DFT results

According to HSE06, a Zn-for-Ag substitution in BaAgTeF (P4/nmm, No. 129) (1 of 8 replaced) (remark: doubtful: it includes the strain energy of another functional's geometry) has a substitutional energy of 1.40 eV.